First-principles data

Al3Nb in #139, vacancy-assisted ruthenium migration, starting from Ru on Al's site and a vacancy of Al, whose lowest pair has Ru moved to Nb's site
functional: r2SCAN meta-GGA
ruthenium Bader net charge in the minimum-energy state: -2.82 e
m_Ru, lowest-energy state: 0.4 μ_B
relaxation volume in the lowest-energy state: -4.6 Å3
d_min(Ru-Al) in the lowest-energy configuration: 2.53 angstrom
d_min(Ru-Nb) in the lowest-energy configuration: 2.72 angstrom

clean Ru(0001), surface Ru atom (bonded to 9 Ru, and to Hf of the adsorbate; 0.1 Å above the adsorbate-free surface's top heavy atom) beside intact adsorbed Hf(MeCp)2Me(OMe), coverage 0.63 per nm²
functional: r2SCAN on r2SCAN+rVV10 geometries
remark: partly dissociated, with a bond stretched by over 18%; at best metastable, as a reacted form is lower
ground-state Bader charge of Ru: 0.01 e
q_Bader(Ru) with the core hole (hole charge included): -0.26 e

Ni2Si in Pnma, Ru migration by the interstitial mechanism, axes b < a < c
functional: r2SCAN meta-GGA
Bader charge on Ru at the saddle point: -0.87 e
Ru magnetic moment at the saddle point: 0 μ_B
relaxation volume at the saddle point: 24.7 Å3
nearest ruthenium-silicon distance at the transition state: 2.17 angstrom
nearest ruthenium-nickel distance at the transition state: 2.24 angstrom

silicon (100) surface in the 2×1 reconstruction with one fluorine atom bonded to each dimer atom, Ru atom (in O2Ru; bonded to 2 O, and to 2 Si of the surface) of reacted RuO4 (split into O2Ru (on Si) and 2 × O (on Si)), coverage 0.85 per nm²
functional: r2SCAN on r2SCAN+rVV10 geometries
remark: other products may be lower
ground-state Bader charge of Ru: 0.43 e